With TASK, we obtain for an O vacancy near the interface of amorphous ZrO2 on amorphous Al2O3 (5.2 Å into the amorphous Al2O3 from interface 1, at a site bonded to 3 Al) (remark: one site in one model; a nearby site is lower; a lower state of another sort isn't counted; a lower structure may be missing; the same calculation in HSE06 missed its lab check) a defect level (+2/0) above E_V of a-ZrO2 of 2.33 eV.